S vacancy near the interface between amorphous SiO2 and monolayer MoS2, SiO2 on top, within 1L MoS2, 1.5 Å away from interface no. 1; HSE06+D3(BJ) (remark: one site in one model; one charge is only metastable; this method missed its lab check); +1/0 transition energy above the valence-band top of single-layer MoS2: -0.06 eV
undercoordinated O with one Al neighbor near the interface of amorphous Al2O3 on monolayer MoS2, depth in a-Al2O3 = 0.3 Å, relative to interface 2; HISS (remark: one site in one model; a metastable level in HSE06; includes a wider rearrangement of the stack; the carrier is trapped on other atoms nearby; not converged with the cell's size; the same calculation in HSE06 missed its lab check); +1/0 transition energy above the valence-band top of single-layer MoS2: 1.83 eV
O-Hf3 dangling bond near the amorphous-HfO2/monolayer-MoS2 heterointerface, depth in a-HfO2 = 1.5 Å, relative to interface 2; r²SCAN+rVV10 (remark: one site in one model; a metastable level in HSE06; the defect moves or rebonds away from this site; the same calculation in HSE06 missed its lab check); +1/0 transition energy above the valence-band top of single-layer MoS2: 0.23 eV